DFT results

Q: What does HSE06 hybrid DFT give for β-tetraphosphorus pentasulfide (2 GPa)?
A: The theoretical band gap is 3.06 eV.

Q: What does DFT (PBEsol) give for Sc2InN3 in I4/mmm?
A: The theoretical band gap is 0.46 eV.